Formula  Symmetry  Case  Theory  Remark  Result
ordered Hf₀.₅Zr₀.₅O₂  Pc  rhodium at the hafnium position, polar orthorhombic phase, Hf and Zr in alternate (001) planes, charge +1, spin 1, about C1 symmetry, nucleus: Zr with 7 O at 2.06 to 2.28 Å, 3.64 Å from the atom with the most spin  r2SCAN on HSE06 geometries  not checked against measurements; the sign means little, as η is near 1  ⁹¹Zr quadrupole coupling constant C_Q 16.1 MHz
m-zirconia  -  fluorine-chlorine pair (Fᵢ–Cl(O)), charge +1, spin 1/2, on the O site with 3 Zr at a mean 2.09 Å, about C1 symmetry, nucleus: Zr with 7 O at 2.04 to 2.36 Å and 1 Cl at 2.92 Å, 2.18 Å from the atom with the most spin  r2SCAN on HSE06 geometries  this charge is never the stable one  ⁹¹Zr quadrupole coupling constant C_Q 25.0 MHz; Voronoi spin population of the atom -0.012 electrons